DFT results

## Y2MnCuSi4 (Amm2)
MS-B86bl results
magnetization M: 0.29 μB per atom